Calculated properties

| compound | symmetry | theory | formation enthalpy [eV per atom] |
|---|---|---|---|
| RbLiY₂O₄ | P2/m | r2SCAN meta-GGA | -3.01 |